Calculated properties

HoCoSi2 in Cmcm
functional: DFT-r2SCAN
bulk modulus: 137 GPa

CsAlS2 in C2/c
functional: r2SCAN+rVV10
bulk modulus: 20 GPa

La4Al3O10 in I4/mmm
functional: DFT-PBEsol
bulk modulus: 193 GPa

Tm2Cu2Hg in P4/mbm
functional: DFT-r2SCAN
bulk modulus: 86 GPa